{"formula": "AuCoCuSn", "sg": "P3m1", "case": "at 15 GPa", "xc": "GGA-PBEsol", "mean density of states in a window of roughly ±0.2 eV centred on E_F [states/eV per atom]": 0.594, "mean carrier speed at the Fermi energy [10⁵ m/s]": 3.734, "Drude ħω_p (rms average over x, y and z) [eV]": 4.254, "basal-plane Drude plasma energy ħω_p [eV]": 4.530, "c-axis unscreened plasma energy [eV]": 3.640, "direction-averaged resistivity scaling figure of merit (ρ_0λ) [10⁻¹⁶ Ω m²]": 11.64}
{"formula": "Ag4Rh", "sg": "I4/m", "xc": "r²SCAN", "mean density of states in a window of roughly ±0.2 eV centred on E_F [states/eV per atom]": 0.413}
{"formula": "L12 Pd3Ti", "sg": "Pm-3m", "case": "-3% uniaxial strain parallel to [111]", "xc": "OFR2", "remark": "doubtful: the average over energy may be far from the value at the Fermi level itself, and can even change the other way", "mean density of states in a window of roughly ±0.2 eV centred on E_F [states/eV per atom]": 0.480, "mean carrier speed at the Fermi energy [10⁵ m/s]": 2.308}
{"formula": "BaInNi", "sg": "P63/mmc", "xc": "GGA-PBEsol", "mean density of states in a window of roughly ±0.2 eV centred on E_F [states/eV per atom]": 0.803, "elastic stiffness constant C11 [GPa]": 57.13, "elastic stiffness constant C12 [GPa]": 70.47, "elastic stiffness constant C13 [GPa]": 29.79, "elastic stiffness constant C33 [GPa]": 48.88, "elastic stiffness constant C44 [GPa]": 10.50}
{"formula": "AlMnPtRu", "sg": "F-43m", "xc": "LDA", "mean density of states in a window of roughly ±0.2 eV centred on E_F [states/eV per atom]": 0.601, "mean carrier speed at the Fermi energy [10⁵ m/s]": 1.864, "spin polarization near the Fermi level [%]": 94.82, "largest local magnetic moment (spin contribution) [μB]": 3.397}
{"formula": "AlGaTi", "sg": "P-6m2", "xc": "HSE", "mean density of states in a window of roughly ±0.2 eV centred on E_F [states/eV per atom]": 0.578, "mean carrier speed at the Fermi energy [10⁵ m/s]": 4.190}
{"formula": "Nb2Pt", "sg": "I4/mcm", "case": "(001) biaxial strain, ε = +0.8%", "xc": "HSE", "mean density of states in a window of roughly ±0.2 eV centred on E_F [states/eV per atom]": 0.658, "energy difference ΔE with respect to the unstrained lattice [meV atom⁻¹]": 3.295, "average in-plane normal stress (+ tensile, − compressive) [GPa]": 3.738}
{"formula": "AgAlCu2", "sg": "P4mm", "xc": "vdW-DF2", "mean density of states in a window of roughly ±0.2 eV centred on E_F [states/eV per atom]": 0.269, "mean carrier speed at the Fermi energy [10⁵ m/s]": 11.40}
{"formula": "Co4CuNb", "sg": "F-43m", "xc": "HSE", "mean density of states in a window of roughly ±0.2 eV centred on E_F [states/eV per atom]": 0.482, "spin polarization near the Fermi level [%]": -44.83, "largest local magnetic moment (spin contribution) [μB]": 2.029}
{"formula": "BaFe2NSi2", "sg": "I4/mmm", "xc": "r2SCAN+SOC", "mean density of states in a window of roughly ±0.2 eV centred on E_F [states/eV per atom]": 0.449, "largest local magnetic moment (spin contribution) [μB]": 2.184, "maximum on-site orbital magnetic moment (absolute value) [μB]": 0.055}
{"formula": "AsCuPd2", "sg": "Fm-3m", "xc": "LDA", "mean density of states in a window of roughly ±0.2 eV centred on E_F [states/eV per atom]": 0.406, "mean carrier speed at the Fermi energy [10⁵ m/s]": 6.526}
{"formula": "Cu3S4Sb", "sg": "P-43m", "case": "uniaxial strain ∥ [111]: +2.4%, transverse dimensions constant", "xc": "r2SCAN+rVV10", "mean density of states in a window of roughly ±0.2 eV centred on E_F [states/eV per atom]": 0.254}
{"formula": "HfMoNiTi", "sg": "F-43m", "xc": "r2SCAN+rVV10", "mean density of states in a window of roughly ±0.2 eV centred on E_F [states/eV per atom]": 0.472, "mean carrier speed at the Fermi energy [10⁵ m/s]": 3.519}
{"formula": "NbPt", "sg": "P2/m", "case": "in the unit cell of NbCu", "xc": "LDA", "mean density of states in a window of roughly ±0.2 eV centred on E_F [states/eV per atom]": 0.485}
{"formula": "AlGaPd", "sg": "P-6m2", "xc": "LDA", "mean density of states in a window of roughly ±0.2 eV centred on E_F [states/eV per atom]": 0.361, "mean carrier speed at the Fermi energy [10⁵ m/s]": 6.896}
{"formula": "Mg3Se4Sn", "sg": "P4/mmm", "case": "in the unit cell of Mg3SnS4", "xc": "HSE", "mean density of states in a window of roughly ±0.2 eV centred on E_F [states/eV per atom]": 0.019}